Computed values

clean (111) facet of bixbyite-structured Y₂O₃, surface Y atom (bonded to 5 O, and to O of the adsorbate; 1.2 Å below the adsorbate-free surface's top heavy atom; one of 2 alike) beside intact adsorbed HCOOH, at a coverage of 0.52/nm²; PBEsol ΔSCF on r2SCAN+rVV10 geometries (remark: its lab check passed, but had no case like this; its calibration, in a metal, may not carry over; at best metastable, as a reacted form is lower; less sure for a transition metal in a compound); core-level Y 3d5/2 binding energy (from the vacuum level of the adsorbate-free surface, calibrated to one measured line) 160.86 eV